{"compound": "the reaction ZrHBr3* → ZrBr3* + H* on Al-terminated D023-ZrAl3(110)", "method": "harmonic transition-state theory on r²SCAN+rVV10//rev-vdW-DF2", "remark": "the same calculation in rev-vdW-DF2 missed its lab check on barriers", "log10 of the forward rate constant in s⁻¹ (200 °C)": 6.0, "log10 of the forward rate constant in s⁻¹ (300 °C)": 7.3, "log10 of the forward rate constant in s⁻¹ (400 °C)": 8.3, "log10 of the backward rate constant in s⁻¹ (300 °C, per site at unit coverages)": 12.0}
{"compound": "amorphous Si3N4 with 4.3 NH2 and 4.3 NH per nm²", "system": "etch step (*N)SiF3 + HF(g) + HF(g) → *NH + HF(g) + SiF4(g) (HF breaking the last Si-N back bond, with a second HF as the proton's relay; once the site has reacted with 2 HF), at the Si that starts bonded to F at 1.57, F at 1.58, F at 1.59 and N at 1.68 Å, whose 1.68 Å bond breaks, 1.16 nm² cell", "method": "r²SCAN+rVV10", "remark": "one patch of a glass that a learned potential made; one site of one small amorphous model; the reference surface relaxed to a lower form; the saddle covers only a later part of the step; the surface is metastable, as it has a lower form", "Si-F distance at the transition state (a bond that the reaction forms) [Å]": 2.49, "F-H distance at the transition state (a bond that the reaction forms) [Å]": 1.22, "N-H distance at the transition state (a bond that the reaction forms) [Å]": 1.02, "F-H distance at the transition state (a bond that the reaction breaks, shorter of two) [Å]": 1.08, "F-H distance at the transition state (a bond that the reaction breaks, longer of two) [Å]": 1.72, "Si-N distance at the transition state (a bond that the reaction breaks) [Å]": 3.83}
{"compound": "orthorhombic Lu7Pd2Te2", "space_group": "Imm2, no. 44", "system": "at the r2SCAN equilibrium geometry, lattice constants ordered a < c < b", "method": "DFT (r2SCAN)", "ballistic conductance per area (across the (001) plane) [×10¹⁵ S/m²]": 0.134, "ballistic conductance per area (across the (100) plane) [×10¹⁵ S/m²]": 0.458, "ballistic conductance per area (across the (010) plane) [×10¹⁵ S/m²]": 0.107, "ballistic conductance per area (across the (110) plane) [×10¹⁵ S/m²]": 0.444, "ballistic conductance per area (across the (101) plane) [×10¹⁵ S/m²]": 0.426, "ballistic conductance per area (across the (011) plane) [×10¹⁵ S/m²]": 0.131}
{"compound": "Au_4 cluster supported on bare rutile TiO2(110)", "system": "lowest-lying isomer found, unreacted with the support", "method": "HSE06+D3(BJ)//r²SCAN+rVV10", "remark": "the same calculation in r2SCAN+rVV10 missed its lab check; depends on the slab's thickness", "binding energy per atom against isolated adatoms (positive if bound) [eV]": 1.46, "binding energy per atom against free atoms (positive if bound) [eV]": 2.27, "energy to split into adsorbed clusters of 2 and 2 atoms [eV]": 0.75}
{"compound": "the reaction SiH2Cl2* → SiH2Cl* + Cl* on Si-terminated NiSi2(111) precovered with 15.6 Ni per nm²", "system": "1.15 nm² cell", "method": "harmonic transition-state theory on RPBE//rev-vdW-DF2", "log10 of the backward rate constant in s⁻¹ (300 °C, per site at unit coverages)": 8.6, "log10 of the reaction probability per collision from the gas (300 °C)": -0.8}
{"compound": "wurtzite Zn0.67Mg0.33O(0001) capacitor with short-circuited Rh(111) electrodes", "system": "8-cation-layer monodomain film, zigzag-chain ordering of the minority cation, abrupt interfaces, face-centered cubic rhodium strained to match", "method": "RPBE on r²SCAN+rVV10 geometries", "remark": "the same calculation in HSE06 missed its lab check; a band edge is near the Fermi level in r2SCAN+rVV10, so carriers may spill into the film", "electron barrier (interface that the polarization points away from) [eV]": 0.11, "electron barrier (interface that the polarization points toward) [eV]": 0.67, "hole barrier (interface that the polarization points away from) [eV]": 1.72, "hole barrier (interface that the polarization points toward) [eV]": 1.16}
{"compound": "outward diffusion of O at the stepped Ir(211) surface", "system": "the most weakly bound atom of an adsorbed layer of 5.5 O atoms/nm² (4 per cell), with the others left on the surface, from its most stable site up to 2.15 Å deep to that on the surface", "method": "rev-vdW-DF2 + harmonic transition-state theory", "remark": "not checked against measurements; the highest saddle may be that of a move along the surface; rough, as the saddle is mainly a motion of other atoms; the saddle leads to a state with a displaced host atom", "log10 of the rate constant in s⁻¹ (200 °C)": 12.8, "log10 of the rate constant in s⁻¹ (300 °C)": 12.9, "log10 of the rate constant in s⁻¹ (400 °C)": 12.9}
{"compound": "a regular Si-O bond near the interface of orthorhombic HfO2(100) on amorphous SiO2", "system": "0.6 Å into the amorphous SiO2 from interface 1, total charge 0, reaction: Si-O + H2 → Si-H + H-O", "method": "DFT (r2SCAN)", "remark": "one path at one site in one model; may include a change elsewhere in the stack; not checked against measurements", "forward barrier [eV]": 2.83, "reverse barrier [eV]": 0.57, "reaction energy (final less initial state) [eV]": 2.25}